Computed values

[DFT (PBE)] ordered SrZr0.5Ti0.5O3 (No. 25) (remark: doubtful): hole mass (harmonic mean over directions) = 1.716 m_e
[DFT (PBE)] MgCdHgTe3 (No. 156): hole mass (harmonic mean over directions) = 0.108 m_e
[DFT (PBE)] K4LiAlF8 (C2/m) (remark: doubtful): hole mass (harmonic mean over directions) = 7.605 m_e
[revPBE] ordered Sn0.75Ge0.25O2 (No. 65): hole mass (harmonic mean over directions) = 1.536 m_e
[DFT (PBE)] Al3As2Sb (No. 156), constrained to the Ga3As2Sb lattice: hole mass (harmonic mean over directions) = 0.214 m_e
[GFN1-xTB (tight binding)] ordered Ge0.4Si0.6 (No. 12), +2.4% biaxial strain parallel to (001), zero out-of-plane strain: hole mass (harmonic mean over directions) = 0.218 m_e, energy relative to the unstrained cell = 13.68 meV/atom, mean in-plane stress, positive in tension = 3.692 GPa
[GFN1-xTB (tight binding)] ordered Ge0.3Si0.7 (No. 160), under biaxial strain of +0.8% in the (010) plane: hole mass (harmonic mean over directions) = 0.215 m_e, energy relative to the unstrained cell = 1.378 meV/atom, mean in-plane stress, positive in tension = 1.235 GPa
[DFT (PBEsol)] CdGeN2 (No. 14) (remark: doubtful): hole mass (harmonic mean over directions) = 1.485 m_e
[DFT (r2SCAN)] double perovskite Cs2NaBiI6, under biaxial strain of -0.75% in the (111) plane (remark: doubtful): hole mass (harmonic mean over directions) = 0.996 m_e
[DFT (PBEsol)] SnC (No. 186): hole mass (harmonic mean over directions) = 0.221 m_e
[PBEsol+U] TaVO5 (No. 6): hole mass (harmonic mean over directions) = 1.753 m_e
[DFT (LDA)] Cs2RbBiF6 (No. 225): hole mass (harmonic mean over directions) = 1.220 m_e
[TPSS] PbSrTi2O6 (No. 38) (remark: doubtful): hole mass (harmonic mean over directions) = 1.394 m_e
[WC] ZnPtF6 (No. 148), uniaxial strain ∥ [11-20]: -0.5% (remark: doubtful): hole mass (harmonic mean over directions) = 3.314 m_e
[PBE+D3(BJ)] AlB7N8 (Fmm2), at 1 GPa: hole mass (harmonic mean over directions) = 1.293 m_e
[DFT (PBE)] β-TaNO (P21/c), -2.4% uniaxial strain along [001] (remark: doubtful): hole mass (harmonic mean over directions) = 1.202 m_e
[DFT (r2SCAN)] 2H-SiC, under biaxial strain of +0.75% in the (0001) plane: hole mass (harmonic mean over directions) = 0.582 m_e, energy relative to the unstrained cell = 2.254 meV/atom, mean in-plane stress, positive in tension = 4.589 GPa [experiment: unstrained SiC (4H, P63mc): hole mass = 1 m_e (300 K)]
[rev-vdW-DF2] ordered Cs1.5Rb0.5LiInBr6 (No. 160): hole mass (harmonic mean over directions) = 1.236 m_e
[DFT (PBE)] Ge2Sc2S2Te3 (No. 8), under an applied pressure of 6 GPa (remark: doubtful: the gap is so narrow that the bands may be inverted): hole mass (harmonic mean over directions) = 0.379 m_e
[DFT (PBE)] CdZnTe2 (P3m1), +1% biaxial strain in the (0001) plane: hole mass (harmonic mean over directions) = 0.177 m_e, energy relative to the unstrained cell = 1.360 meV/atom, mean in-plane stress, positive in tension = 0.732 GPa
[DFT (PBEsol)] M'-YTaO4 (No. 13), under biaxial strain of +1% in the (010) plane: hole mass (harmonic mean over directions) = 1.905 m_e
[PBE+D3(BJ)] Hf2SSe3 (P3m1) (remark: doubtful: the gap is so narrow that the bands may be inverted): hole mass (harmonic mean over directions) = 0.249 m_e
[DFT (PBEsol)] ordered Ge0.1Si0.9 (No. 44), shear strain of +2.25% between the [100] and [001] directions (remark: doubtful: the gap is so narrow that the bands may be inverted): hole mass (harmonic mean over directions) = 0.213 m_e
[DFT (PBE)] SnSi2Ge3 (No. 44) (remark: doubtful: the gap is so narrow that the bands may be inverted): hole mass (harmonic mean over directions) = 0.049 m_e
[DFT (LDA)] Pb2ZrSnO6 (Amm2), -3% biaxial strain in the (100) plane: hole mass (harmonic mean over directions) = 1.564 m_e
[PW91] ordered Ga0.5Al1.5O3 (No. 8), ε = +1.6% along [001], all other strain components zero: hole mass (harmonic mean over directions) = 3.528 m_e, energy relative to the unstrained cell = 2.726 meV/atom, uniaxial stress, positive in tension = 5.335 GPa
[DFT (PBEsol)] Y2ScGaN4 (Cm), on the lattice of Y2ScInN4 (remark: doubtful: a control may not isolate what it is meant to, or may not be quite as described): hole mass (harmonic mean over directions) = 0.556 m_e
[DFT (LDA)] Ba2PbSnF8 (No. 99): hole mass (harmonic mean over directions) = 2.442 m_e
[DFT (r2SCAN)] Ag5NS4Cl2 (Amm2) (remark: doubtful): hole mass (harmonic mean over directions) = 0.837 m_e
[DFT (PBEsol)] BaHF (F-43m) (remark: doubtful): hole mass (harmonic mean over directions) = 4.978 m_e
[BLYP] monoclinic ZrO2, under biaxial strain of +1.5% in the (001) plane (remark: doubtful): hole mass (harmonic mean over directions) = 2.529 m_e
[DFT (LDA)] WTe2, sheet, -1.5% biaxial strain in its plane: hole mass (harmonic mean over directions) = 0.444 m_e